Q: What does rev-vdW-DF2 give for a (010)-oriented surface of FeB-type hafnium monosilicide (5.6 Å film)?
A: The E_vac − EF is 4.05 eV.

Task: estimate the r2SCAN meta-GGA result for a neutral S-site vacancy (next to 1 Mo and 2 Ta) in a sheet of TaWMoS6 (27-atom cell) (remark: doubtful).
Answer: E_vac − EF 5.97 eV